Simulation summary

Calculations on Fe₅Co₂Ni (I4/mmm, tetragonal) (-2% biaxial strain in the (001) plane) with PET-OMat-S (machine-learned potential) yield a volume of 11.4 Å³/atom.